We ran r2SCAN+U, at the ground state's structure on strontium thioaluminate (SrAl<sub>2</sub>S<sub>4</sub>) in Cccm and found that its estimated depth of the Ce³⁺ 5d level below the conduction band edge is 1.85 eV.
We ran DFT-r2SCAN on cupric selenide (CuSe) in P6<sub>3</sub>mc and found that its formation energy is -0.18 eV per atom. As measured, CuSe (hexagonal, P63/mmc) has a formation enthalpy of -40 kJ/mol.